Calculated properties

| Crystal | Symmetry | System | Functional | Remark | Surface energy per unit area [J/m²] | experimental value |
|---|---|---|---|---|---|---|
| rock-salt PbSe | Fm-3m | (001) surface, 9.4 Å film | r2SCAN meta-GGA | - | 0.28 | - |
| orthorhombic TaCuS3 (001) | Pnma | 5.8 Å slab | DFT (PBEsol) | - | 0.21 | - |
| molybdenum (Mo) | - | (110) face, 20.1 Å slab | WC | doubtful: it includes the strain energy of another functional's geometry | 3.20 | Mo (bcc, Im-3m): mean surface energy = 2.2 J/m² |
| trigonal CaSr2F6 (11-20) | P-3m1 | 3.9 Å slab | DFT (PBEsol) | doubtful: it includes the strain energy of another functional's geometry | 0.51 | - |
| wurtzite BP | P63mc | (10-10) surface, 8.3 Å film | PET-OMAD-S (machine-learned potential) | - | 1.74 | - |
| NiCuAl | I4mm | (100) surface, 7.3 Å film | DFT-LDA | doubtful: it includes the strain energy of another functional's geometry | 2.30 | - |
| trigonal Be3MgO4 (11-20) | P3m1 | 5.7 Å slab | SevenNet-l3i5 (machine-learned potential) | - | 0.59 | - |
| trigonal Te | P3221 | (0001) surface, 21.9 Å film | DFT (PBE) | - | 0.39 | - |